| crystal | space group | system | functional | remark | result |
|---|---|---|---|---|---|
| Ag3 Gd3 Ge1 Si2 | P-62m | - | r2SCAN | - | bulk modulus 89 GPa |
| BaIrNiCu | R3m | (11-20) surface, 8.4 Å film | HISS | - | calculated band gap 0.00 eV |
| F5 O1 Ti1 Tl3 | P1 | neutral V_Tl (site 3 of 3), supercell of 30 atoms | DD-RSH-CAM | doubtful | calculated widest gap near the Fermi level 3.172 eV |
| TiNiAl5 intermetallic | R3m | Zr_Ti, 1 of 4 replaced | TM | doubtful: it includes the strain energy of another functional's geometry | substitution energy 0.35 eV |
| β-niobium subcarbide | P-31m | Mg_Nb, 1 of 18 replaced | PBEsol | - | density of states within about 0.4 eV of the Fermi level 0.512 states/eV per atom |
| TaCo intermetallic | Cmcm | (0 1 0) surface, t_film = 8.3 Å | SOGGA | - | work function 3.85 eV |
| BaSiSe3 | C2/m | (001) surface, 16.0 Å film | PBEsol | - | surface energy 0.15 J/m2 |
| TiAl12 intermetallic | Im-3 | (0 0 1) surface, t_film = 3.8 Å | MS1 | doubtful: it includes the strain energy of another functional's geometry | surface energy 1.13 J/m2 |